Simulation summary

Task: estimate the DFT-PBEsol result for polar orthorhombic (Pca21) HfO2 with In on 6.25% of the cation sites and compensating vacancies on 1.56% of the O sites (in-plane lattice fixed to the polar phase's (001) plane at +2% biaxial strain, most stable orientation of this phase, one Hf30In2O63 special quasirandom structure) (remark: not checked against measurements).
Answer: smallest pseudocubic lattice constant 4.969 angstrom, intermediate edge length of the pseudocubic cell 5.129 angstrom and longest pseudocubic lattice parameter 5.335 angstrom